Computed values

MoMnB₈ [P2/m] by PBEsol => mean distance from the Mo site to its 12 nearest neighbours 2.249 Å
Ru₂Mo [C2/c] by PBE => mean distance from the Mo site to its 12 nearest neighbours 2.735 Å
NbMo₃Si₃Ge [Pm] by PBEsol => mean distance from the Mo site to its 12 nearest neighbours 2.815 Å